Al5InGa2Sb2As6 (Pm), +1% uniaxial strain along [010] by PBE -> computed smallest direct gap 0.654 eV
zinc-blende AlSb by LDA -> density 4.288 g/cm³, mean distance to the nearest neighbour 2.655 Å, lattice constant a 6.130 Å, mean distance from the Al site to its 4 nearest neighbours 2.655 Å [experiment: density = 4.218 g/cm³ (sphalerite), a = 6.136 Å (sphalerite, 298 K)]
AgPd6AuSn4 (P-3m1) by PBE -> shear modulus (Hill average) 21.89 GPa, Young's modulus (Hill average) 61.80 GPa, elastic constant C11 160.0 GPa, elastic constant C12 115.4 GPa, elastic constant C13 82.97 GPa, elastic constant C33 168.4 GPa
Rb2Pd3S4 (Fmmm) by PBEsol -> computed smallest direct gap 1.186 eV